Crystal, Space group, System, Theory, Remark, Result
tetragonal polymorph of Hf0.5Zr0.5O2 (P42/nmc) with 3.12% of its cation sites taken by Al and 3.12% by P, -, "stress-free, Hf15Zr15AlPO64 SQS supercell, one configuration", HSE06, "not checked against measurements; the tetragonal cell is distorted, and is tetragonal only on average", calculated bandgap (counting any defect levels) 5.8 eV
α-quartz GeO2, -, "Y incorporated on the Ge sublattice (Y_Ge), charge +2, spin 3/2, about C1 symmetry, nucleus: O with 1 Ge at 1.71 Å and 1 Y at 1.98 Å, 2.96 Å from the atom with the most spin", HSE06, "a lower, rearranged state exists; a state with opposed spins is lower; the ground state is unsure", PAW-sphere p spin population of the atom 0.042 electrons
wurtzite AlN, -, "Hf–O complex (Hf_Al–O_N), charge -1, Cs symmetry, atom: the defect's O, with 3 Al and 1 Hf as neighbours", PBEsol at r2SCAN's lattice, -, Einstein wavenumber ν̃_E in the stiffest direction with the remaining atoms held fixed 683 cm^-1
amorphous InGaO_x (In/Ga = 2/1), -, "O atom (bonded to 3 Ga; 2.70 Å from the defect) at an O vacancy holding one H (charge +1; as H on metal; the missing O was bonded to 2 In and 2 Ga; nearest metals Ga at 1.8 Å, Ga at 2.6 Å, In at 2.7 Å, Ga at 3.5 Å and Ga at 3.5 Å)", r2SCAN, "not checked against measurements; a learned potential made the glass; includes a lasting rearrangement of the glass; without the cell's charged background, about 0.2 eV higher per unit of positive charge; with the core hole its sign may differ", initial-state O 1s core-level binding energy shift relative to the O average in the defect-free film 0.49 eV; initial-state O 1s core-level shift (CLS) from the same atom's binding energy in the pristine structure -0.09 eV
m-ZrO2, -, "La–Y complex (La_Zr–Y_Zr), charge -1, spin 1/2, about C1 symmetry, nucleus: Zr with 7 O at 2.02 to 2.37 Å, 2.08 Å from the atom with the most spin", HSE06, this charge is never the stable one; the isotropic part is numerically unsure by about 3 MHz; the isotropic part lacks core polarization, smallest-magnitude principal value of the ⁹¹Zr hyperfine tensor 13.8 MHz; intermediate-magnitude principal value of the ⁹¹Zr hyperfine tensor 16.0 MHz; largest-magnitude principal value of the ⁹¹Zr hyperfine tensor 17.7 MHz
the aqueous cleavage of the Si-Si bond of Si(SiH3)(OH)2-SiH3 (a cluster model of silicon) by water, -, "6 further explicit waters, in pure water, an alternative to the lowest path found, associative path", ωB97M-V/SMD//B3LYP-D4, this method missed its lab check, activation free energy at 25 °C (largest rise from the reactants or any earlier minimum) 85.3 kJ/mol
HfO2 with an interfacial layer of SiO2 on Si0.75Ge0.25(001) strained to match silicon, -, "Si atom (bonded to 1 H at 1.47 Å, 2 Si at 2.34 to 2.35 Å and 1 Ge at 2.39 Å; bonded to the added H; 4.6 Å into the Si0.75Ge0.25 from the Si0.75Ge0.25/SiO2 interface at the channel's upper face) at a Si vacancy with added 3 H (charge -1; 3.2 Å into the Si0.75Ge0.25 from the Si0.75Ge0.25/SiO2 interface at the channel's upper face) in a stack", PBEsol ΔSCF on HSE06 geometries, atoms' shifts narrowly missed their lab check; one small model of the interface; the alloy is an ordered stand-in; the frozen core made Si's shifts 12% too large in test molecules, "ΔEB(Si 2p) with respect to the mean EB inside the Si0.75Ge0.25 without the defect -0.29 eV; initial-state component of the Si 2p binding-energy shift, referenced to the average peak position inside the pristine Si0.75Ge0.25 -0.46 eV; core-hole screening term in the silicon 2p photoemission shift from the mean line inside the Si0.75Ge0.25 before the defect is introduced 0.17 eV"
monoclinic Ga2O3, -, "F–Ti complex (F_O–Ti_Ga), charge +1, spin 1/2, on the O site with 3 Ga at a mean 1.91 Å and the Ga site with 6 O at a mean 2.00 Å, about C1 symmetry, nucleus: Ga with 4 O at 1.82 to 1.87 Å, 3.39 Å from the atom with the most spin", r2SCAN on HSE06 geometries, -, CQ(⁶⁹Ga) 16.2 MHz; net unpaired spin inside the atomic Voronoi polyhedron 0.002 electrons
the reaction Ti(CH3CH(CH3)O)4* → Ti(CH3CH(CH3)O)3* + CH3CH(CH3)O* on Si-terminated C54-TiSi2(111) precovered with 7.7 Cl per nm², -, 1.82 nm² cell, RPBE//rev-vdW-DF2, "the surface itself rearranges; the layer rearranges into a higher form than its reference, and a lower one may exist; may include a further rebuilding of the surface; any barrier to entering the layer is left out", transition-state energy referenced to the vapour-phase reactant 3.79 eV
Mg substituting for Al at the (211) twin boundary in θ-CuAl2, -, area per solute atom of 0.74 nm², r2SCAN, not checked against measurements, "solute binding energy at the most stable site relative to a substitutional site in bulk CuAl2, negative if bound -0.30 eV"
ordered Hf0.5Zr0.5O2, "Pc, no. 7", "La–N complex (La_Zr–N_O), chemically ordered alloy, most stable configuration at every charge state", HSE06, not checked against measurements, lowest eigenvalue of the elastic dipole tensor in charge state 0 (positive for lattice expansion) 11.1 eV; intermediate eigenvalue of the elastic dipole tensor in charge state 0 (positive for lattice expansion) 18.9 eV; maximum eigenvalue of the elastic dipole tensor Pij for q = 0 (positive = expansive) 21.2 eV
vapor-phase conversion of Si(CH3)4 and NH2 into Si(CH2)(CH3)3 and NH3 by an abstraction mechanism, -, -, CCSD(T)//ωB97X-D3(BJ), the same calculation in ωB97M-V missed its lab check on activation energies, activation enthalpy ΔH‡ at 298 K for the doublet pathway from isolated reactants 34.4 kJ/mol
bixbyite In2O3, -, "N–N complex (N_O–N_O), charge +2, spin 1, about C2 symmetry, nucleus: In with 5 O at 2.11 to 2.20 Å and 1 N at 2.47 Å, 2.47 Å from the atom with the most spin, mean of 2 alike", PBEsol on HSE06 geometries, the isotropic part lacks core polarization, A_iso(¹¹⁵In) 104 MHz; ¹¹⁵In anisotropic HF coupling A_aniso (A∥ = A_iso + 2A_aniso) 9.98 MHz
an extra Ni atom in amorphous Ga2O3, -, "charge +2, mean over cells", DD-PBE0 on r2SCAN geometries, not checked against measurements; a learned potential made the glass, "Em (10 Å, from lowest-energy site) 2.61 eV"
cubic Ni3Si, "Pm-3m, no. 221", "Y in solid solution, element-rich limits at μi = μi(pure element) or where a vacancy formation energy reaches zero, other compounds neglected", PBEsol on r2SCAN geometries, the same calculation in r2SCAN missed its lab check, "activation energy for Ni-vacancy-mediated diffusion at equilibrium under Ni-rich conditions, referenced to the most stable site 4.47 eV; Q (V_Ni mechanism, equilibrium, Si-rich, from the most stable site) 1.59 eV"
orthorhombic RhSi, "Pnma, no. 62", "Au diffusion via vacancies, Si-site species + V_Si pair, cell setting with b < a < c", optB86b-vdW on r2SCAN geometries, the same calculation in r2SCAN missed its lab check, activation energy for diffusion with a frozen-in vacancy concentration 0.30 eV